DFT results

We ran DFT-r2SCAN on tetragonal Fe1 Mn1 Ni6 (P4/mmm) and found that its density of states within about 0.2 eV of the Fermi level is 0.459 states/eV per atom, its spin polarisation near the Fermi level is -39.54 % and its largest spin moment on one atom is 3.672 μB. We ran RPBE on trigonal C1 Hf1 N2 Ti2 (P3m1) ((0001) biaxial strain, ε = -1.2%) and found that its density of states within about 0.2 eV of the Fermi level is 0.371 states/eV per atom, its energy relative to the unstrained cell is 5.265 meV/atom and its mean in-plane stress, positive in tension is -6.382 GPa. We ran DFT-PBEsol on monoclinic Al1 Mo3 W2 (Pm) ((100) biaxial strain, ε = -1%) and found that its density of states within about 0.2 eV of the Fermi level is 0.531 states/eV per atom, its energy relative to the unstrained cell is 4.643 meV/atom and its mean in-plane stress, positive in tension is -4.757 GPa. When rhombohedral Ge1 Sb2 Te4 (R3̄m) (biaxially strained by +2.4% in the (0001) plane, cell otherwise fixed) is calculated with DFT-PBEsol (remark: doubtful), the density of states within about 0.2 eV of the Fermi level is 0.335 states/eV per atom. When tetragonal Hf4 N3 (I4/mmm) ((001) biaxial strain, ε = +0.5%) is calculated with DFT-r2SCAN, the density of states within about 0.2 eV of the Fermi level is 0.431 states/eV per atom, the energy relative to the unstrained cell is 1.011 meV/atom and the mean in-plane stress, positive in tension is 2.364 GPa. When trigonal C1 Cr1 Si1 Ta1 (P3̄m1) (under an applied pressure of 15 GPa) is calculated with DFT (LDA), the density of states within about 0.2 eV of the Fermi level is 0.671 states/eV per atom. We ran optB88-vdW on hexagonal Ga1 Se1 Te1 Tl1 (P6₃mc) (remark: doubtful) and found that its density of states within about 0.2 eV of the Fermi level is 0.080 states/eV per atom. When orthorhombic Ge2 Hf3 Si2 Zr1 (Pmm2) (under an applied pressure of 12 GPa) is calculated with revPBE, the density of states within about 0.2 eV of the Fermi level is 0.410 states/eV per atom.